VCuCl₂F (C2/m), at 6 GPa
functional: DFT-HSE06
net moment: 0.00 μB/atom

ScVSe2Te2 (P-6m2), +2% biaxial strain in the (0001) plane, other dimensions held
functional: DFT (LDA)
net moment: 0.13 μB/atom